Calculated properties

SevenNet-0 (machine-learned potential) predicts that ordered Ta$_{0.5}$Nb$_{0.5}$O$_2$ in P2$_1$/c, no. 14 has a formation enthalpy of -2.56 eV per atom.

DFT (PBE) predicts that RhAg4 in I4/m (remark: doubtful: it includes the strain energy of another functional's geometry) has a formation enthalpy of 0.18 eV per atom.

revPBE predicts that Au$_2$NiO$_4$ in I4$_1$/a, no. 88 (remark: doubtful: it includes the strain energy of another functional's geometry) has a formation enthalpy of -0.04 eV per atom.

DFT (PBEsol) gives Eu2SnTiO6 in P4/mmm a formation enthalpy of -2.76 eV per atom.

DFT (PBE) predicts that Na6GeO in P-6m2 has a formation enthalpy of -0.26 eV per atom.

Measurements on EuPb3 (Pm-3m) find a formation enthalpy of -41.94 kcal/mol (AuCu3 type, 298 K, DTA). SevenNet-0 (machine-learned potential) gives EuPb3 in Pm-3m (remark: not the ground state) a formation enthalpy of -0.39 eV per atom.

PET-OMAD-S (machine-learned potential) gives HfTaSiGe in Pmm2 (remark: doubtful: it relaxed to a cell whose proportions differ from the given one's by over 8%) a formation enthalpy of -0.37 eV per atom.

r2SCAN meta-GGA gives ScInN2 in P4/mmm a formation enthalpy of -1.03 eV per atom.

AM05 predicts that Ga$_{12}$Th in Fm$\bar{3}$m, no. 225 has a formation enthalpy of 0.08 eV per atom.

In the lab, Sb2Te3 (R-3m) shows a formation enthalpy of -56.5 kJ/mol, or -0.117 eV/atom (rhombohedral, 298 K). DFT-LDA predicts that antimony tritelluride in R$\bar{3}$m, no. 166 has a formation enthalpy of -0.13 eV per atom.

DFT (PBEsol) gives SnGeBi$_2$Te$_5$ in P1, no. 1 (ordering with P1 symmetry, 44% of pairs unlike) a formation enthalpy of -0.15 eV per atom.

PET-MAD-S 1.6 (machine-learned potential) predicts that a 2D sheet of ordered W$_{0.5}$Mo$_{0.5}$Te$_2$ has a formation enthalpy of -0.19 eV per atom.

PBEsol+D3 gives InAl5P6 in P31m a formation enthalpy of -0.50 eV per atom.

DFT-LDA predicts that Cu$_2$SbCl in P3m1, no. 156 has a formation enthalpy of 0.00 eV per atom.

r2SCAN meta-GGA gives Ga2PAs in F-43m (remark: doubtful: it includes the strain energy of another functional's geometry) a formation enthalpy of -0.47 eV per atom.

Experimentally, Al2O3 (R-3c) has a formation enthalpy of -1675.7 kJ/mol (rhombohedral, 298 K). DFT (PBEsol) predicts that α-aluminium oxide in R$\bar{3}$c, no. 167 (remark: doubtful: it includes the strain energy of another functional's geometry) has a formation enthalpy of -3.15 eV per atom.